Calculated properties

[HSE06] F on O's site in amorphous In-Ga-Zn oxide (In:Ga:Zn = 4:2:3), at an O site originally bonded to In at 2.09 Å, In at 2.19 Å, In at 2.24 Å, In at 2.28 Å, Fermi level at the conduction band minimum, against ½F2 and ½O2 (remark: a learned potential made the glass; not checked against measurements; one site in one model): formation energy (charge +1) = -1.52 eV, formation energy (charge -1) = -0.07 eV
[PBEsol] nickel monoaluminide in Pm-3m, in tension along [110], other stresses relaxed (remark: the same calculation in r2SCAN missed its lab check; in r2SCAN an instability sets in before the peak): ideal tensile strength (first peak of the true stress) = 26.0 GPa
[harmonic transition-state theory on RPBE//rev-vdW-DF2] surface reaction SiHF_ads → SiF_ads + H_ads on single-crystal W(110): log10 of the forward rate constant in s⁻¹ (200 °C) = 12.9, log10 of the forward rate constant in s⁻¹ (300 °C) = 12.9, log10 of the forward rate constant in s⁻¹ (400 °C) = 12.9, log10 of the backward rate constant in s⁻¹ (300 °C, per site at unit coverages) = 9.1
[LDA + Landauer transport] Σ13 (320)[001] symmetric tilt grain boundary in fluorite CoSi2 (remark: the same calculation in r2SCAN missed its lab check on pure metals' clean boundaries; a lower structure may exist; may depend on the cell's size; its magnetic state is unsure): specific resistance = 2.06 fΩ m², mean electron reflection probability = 62.6 %, Landauer conductance per area = 0.3033 ×10¹⁵ S/m²
[LDA on r2SCAN+rVV10 geometries] t-HfO₂ (101) slab in vacuum (P42/nmc, 6 cation layers), indexed on a 3.6 × 3.6 × 5.2 Å cell, bare, doped with 2 Sc for Hf and 1 O vacancy per 45 Å² cell, dopants in the second cation layer (remark: the same calculation in r2SCAN+rVV10 missed its lab check; the doped film is only metastable; includes the doped film's leaving its phase with the dopants in the middle): segregation energy from the film's middle (negative if favorable) = -0.003 eV per Sc
[r2SCAN] amorphous form of InGaZnO₄, In atom (bonded to 5 O; 3.74 Å from the defect) at an O vacancy holding one H (charge -1; as H on metal; the missing O was bonded to 1 In and 2 Zn; nearest metals Zn at 1.9 Å, In at 2.2 Å, Zn at 2.4 Å, Ga at 3.0 Å and Zn at 3.5 Å) (remark: not checked against measurements; a learned potential made the glass; metals trap two of the electrons, and in HSE06 such forms are almost never as stable as charge +1; without the cell's charged background, about 0.2 eV higher per unit of positive charge; with the core hole its sign may differ): initial-state In 1s binding-energy shift (relative to its element's mean in the defect-free film) = 0.32 eV, initial-state In 1s binding-energy shift (relative to the same atom without the defect) = 0.25 eV
[binary-encounter-Bethe (BEB) theory on Hartree-Fock orbitals with an ωB97M-V threshold] gaseous CH3CHF2, name: 1,1-difluoroethane: peak total electron-impact ionization cross section = 6.45 Å²
[RPBE//rev-vdW-DF2] RuH(PF₃)₂* on mixed Ru/Si-terminated RuSi(110) (CsCl structure) (remark: the same calculation in rev-vdW-DF2 missed its lab check): formation energy (against Ru(s), HF(g), PH3(g) and H2(g)) = -3.19 eV
[r2SCAN on r2SCAN+rVV10 geometries] bare Pnma-NiSi(010) (shortest cell edge along b), Ru atom (in O3Ru; bonded to 3 O, and to 3 Si and 2 Ni of the surface) of reacted RuO4 (split into O3Ru (on Ni and Si) and O (on Si)), coverage 0.89 per nm² (remark: the thin slab distorts; the surface is metastable, as it has a lower form; other products may be lower): Bader charge of Ru (ground state) = 0.39 e, Bader charge of Ru (with the core hole, counting its charge) = 0.15 e, adsorbate's gain of Bader electrons with the core hole (which overstates the charge transfer) = 1.10
[HSE06 on r2SCAN geometries] amorphous In-Zn-O with In:Zn = 1:3, In atom (bonded to 6 O; 3.66 Å from the defect) at interstitial H (charge -1; as H on metal; nearest metals Zn at 1.7 Å, Zn at 1.7 Å, Zn at 2.9 Å, In at 2.9 Å and Zn at 3.1 Å) (remark: such values missed their lab check, which had only other elements; a learned potential made the glass; usually not the lowest form at this charge): quadrupole coupling C_Q of ¹¹⁵In = 113 MHz
[r2SCAN on r2SCAN+rVV10 geometries] Ru(0001) surface with a 1/4 ML p(2×2) oxygen adlayer in hcp hollow sites, reacted SiI4 (split into ISi (on O and Ru) and 3 × I (on Ru)), coverage 0.99 per nm² (remark: other products may be lower): work function with the adsorbate = 4.86 eV
[PBEsol] o-HfO₂ (Pca2₁, polar), clamped to the polar phase's (111) plane at +1% biaxial strain, in its own lowest orientation (remark: not checked against measurements): energy relative to the polar Pca21 film = 0.0 meV per formula unit
[PBE0-D3(BJ)] gas-phase reaction WCp(CO)2(NO) → WCp(CO)(NO) + CO: W-C distance to the leaving ligand in the reactant = 1.973 Å, total Wiberg-Mayer bond order to the leaving ligand = 1.06, relaxed force constant of the bond that breaks = 327 N/m, Bader charge on the leaving ligand in the reactant = -0.34 e, electronic dissociation energy to unrelaxed fragments = 298 kJ/mol
[LAK on r2SCAN geometries] amorphous In-Ga-Zn oxide (In:Ga:Zn = 2:1:2), O atom (bonded to 2 In and 1 Zn; 3.19 Å from the defect) at interstitial H (charge +1; as a hydroxyl; nearest metals Zn at 2.5 Å, Zn at 2.6 Å, In at 2.8 Å, Zn at 2.9 Å and Zn at 3.0 Å) (remark: such values missed their lab check; a learned potential made the glass): quadrupole coupling C_Q of ¹⁷O = 5.54 MHz
[r2SCAN+rVV10//rev-vdW-DF2] SiCl₂ on (131)-oriented C54 TiSi₂ with a mixed Si/Ti terminating layer (crystal axes chosen so that a < b < c) (remark: the same calculation in rev-vdW-DF2 missed its lab check; some starts fell apart, so it may be short-lived): adsorption energy (negative if bound) = -3.86 eV, formation energy (against HCl(g), SiH4(g) and H2(g)) = -3.78 eV
[RPA+rSE@PBEsol//r2SCAN+rVV10] BCl₃ on amorphous SiO₂ with 4.1 OH/nm², coverage 0.69 per nm², intact (remark: not checked against measurements; one small patch, and a learned potential made the glass; the surface is metastable, as it has a lower form): adsorption energy (negative if bound) = -0.71 eV
[PBE0-D3(BJ)/SMD//B3LYP-D4 with no outer waters] aqueous conversion of [ScF(H2O)5]²⁺ (octahedral, singlet) to [ScF(H2O)6]²⁺ (pentagonal bipyramidal, singlet), balanced by liquid water (remark: not checked against measurements): standard Gibbs energy change at 25 °C = 15.8 kJ/mol
[r2SCAN with semicore states] In-Ga-Zn oxide (amorphous, 1:1:4 metal atomic ratio), O atom (bonded to 1 In and 3 Zn at 1.96 to 2.22 Å), defect-free, quenched sample 2 (remark: such values missed their lab check; a learned potential made the glass): quadrupole coupling C_Q of ¹⁷O = -2.94 MHz
[ωB97M-V/SMD//B3LYP-D4] HBr-induced splitting of Al(OH)₂(H₂O)-SbH₂ (AlSb model cluster) at its Al–Sb bond under aqueous conditions, 3 further explicit waters, etchant at 1 mol/L, its parts already together, an alternative to the lowest path found, direct path with no adduct (remark: this method missed its lab check; the metal has fewer neighbors than in many solids, so may react far more easily than its film; the metal may hold too few waters; ωB97M-V's barriers on metals are below measured ones): Gibbs energy barrier at 25 °C (largest rise from the reactants or any minimum reached first) = 56.5 kJ/mol
[ωB97X-D3(BJ)] gaseous Me2S, name: dimethyl sulfide: zero-point energy = 2.079 eV
[ωB97M-V/C-PCM//B3LYP-D4] H₂PO₄⁻-induced splitting of Sn(OH)₃-OSn(OH)₃ (SnO₂ model cluster) at its Sn–O bond under aqueous conditions, 3 further explicit waters, etchant at 1 mol/L, a path on which the metal first binds the new group (remark: this method missed its lab check; the change with temperature is unreliable; the metal has fewer neighbors than in many solids, so may react far more easily than its film; the metal may hold too few waters; ωB97M-V's barriers on metals are below measured ones; forms with a further bridge, which can be much lower, were left out): log10 of the Eyring rate per bond in s⁻¹ (80 °C, 1 mol/L of etchant) = 7.0, log10 of the Eyring rate per bond in s⁻¹ (160 °C, 1 mol/L of etchant) = 8.0
[harmonic transition-state theory on rev-vdW-DF2] COH* → OH* + C* on Pt(111) (remark: this method missed its lab check on barriers): log10 of the forward rate constant in s⁻¹ (200 °C) = -8.2, log10 of the forward rate constant in s⁻¹ (300 °C) = -4.6, log10 of the forward rate constant in s⁻¹ (400 °C) = -2.0, log10 of the backward rate constant in s⁻¹ (300 °C, per site at unit coverages) = 7.0
[RPBE ΔSCF on r2SCAN+rVV10 geometries] clean Mo(110) surface, C atom (bonded to H, N and C, and to Mo of the surface; one of 2 alike) of intact adsorbed 1,3-dimethylimidazol-2-ylidene, coverage 0.89 per nm² (remark: not checked against measurements): core-level C 1s binding-energy shift (relative to C bonded to H, C and N in gaseous IMe, after adding the adsorbate-free surface's work function) = -1.17 eV
[optB88-vdW//r2SCAN+rVV10] a-Si₃N₄ surface bearing 4.3 NH₂ groups and 4.3 NH groups per nm², reaction [C5H7O2]* + Ti(NMe2)4 → NMe2* + [C5H7O2]Ti(NMe2)3 (Ti(NMe2)4 = tetrakis(dimethylamido)titanium) at a full inhibitor layer of acetylacetone (enol) (bound by Hacac + NH2* → C5H7O2* + NH3; 3.4 per nm²), less one molecule per cell,, 1.16 nm² cell (remark: not checked against measurements; from a constrained structure, not a true saddle; its edge-sharing tetrahedra may be unusually reactive; one patch of a glass that a learned potential made; the slab has a lower form): transition-state energy (relative to the separated reactants) = 2.98 eV, activation barrier (from the adsorbed state) = 3.77 eV